crystal	space group	method	result
CsAgHgTe₂	C2/m	r2SCAN+rVV10	nearest neighbours (Hg–Te) 2.76 Å; nearest neighbours (Ag–Te) 2.79 Å; nearest neighbours (Cs–Te) 3.73 Å
Ag₄AuF	P4/mmm	r²SCAN	nearest neighbours (Ag–F) 2.60 Å; nearest neighbours (Ag–Ag) 2.88 Å; nearest neighbours (Au–Au) 2.89 Å
GaTeSe2	P1	r2SCAN+rVV10	nearest neighbours (Ga–Se) 2.38 Å; nearest neighbours (Te–Se) 2.57 Å
Ba₆PtAg₂	P2₁/c	r²SCAN	nearest neighbours (Ba–Pt) 3.08 Å; nearest neighbours (Ba–Ag) 3.43 Å
K₅AsS₄F₂	Amm2	r2SCAN+rVV10	nearest neighbours (As–S) 2.17 Å; nearest neighbours (K–F) 2.51 Å
Cu₃Ag₂Al₂	C2/m	r²SCAN	nearest neighbours (Cu–Cu) 2.45 Å; nearest neighbours (Cu–Al) 2.54 Å; nearest neighbours (Cu–Ag) 2.68 Å
LaPd₆Te₂	I4mm	r²SCAN	nearest neighbours (Pd–Te) 2.59 Å; nearest neighbours (La–Pd) 2.95 Å
K₃PdHS₂O₆Cl₂	Cmc2₁	r²SCAN	nearest neighbours (H–O) 1.19 Å; nearest neighbours (S–O) 1.47 Å; nearest neighbours (Pd–S) 2.26 Å; nearest neighbours (Pd–Cl) 2.41 Å; nearest neighbours (K–O) 2.72 Å
YZr2	Cmcm	r²SCAN	nearest neighbours (Zr–Zr) 3.15 Å; nearest neighbours (Y–Y) 3.34 Å
NaTl2AcBr6	P21/c	r2SCAN+rVV10	nearest neighbours (Na–Br) 2.91 Å; nearest neighbours (Ac–Br) 3.02 Å; nearest neighbours (Tl–Br) 3.24 Å
CsTlI₂Br₆	P1̄	r2SCAN+rVV10	nearest neighbours (Tl–Br) 2.57 Å; nearest neighbours (I–Br) 2.70 Å; nearest neighbours (Cs–Br) 3.64 Å
Mn2RhPt9	P4/mmm	r²SCAN	nearest neighbours (Mn–Pt) 2.75 Å; nearest neighbours (Pt–Pt) 2.76 Å; nearest neighbours (Rh–Pt) 2.77 Å
ScFe₆Ge₄	R3̄m	r²SCAN	nearest neighbours (Fe–Fe) 2.48 Å; nearest neighbours (Fe–Ge) 2.49 Å; nearest neighbours (Sc–Ge) 2.61 Å
Ta₂MnSi₃	P6₃/mmc	r²SCAN	nearest neighbours (Mn–Si) 2.38 Å; nearest neighbours (Ta–Ta) 2.76 Å
La₂RhIn₃	Pmm2	r²SCAN	nearest neighbours (Rh–In) 2.73 Å; nearest neighbours (In–In) 2.87 Å; nearest neighbours (La–Rh) 3.01 Å; nearest neighbours (La–In) 3.23 Å
Tl₄ZnBr₆	P4/mnc	r2SCAN+rVV10	nearest neighbours (Zn–Br) 2.47 Å; nearest neighbours (Tl–Br) 3.20 Å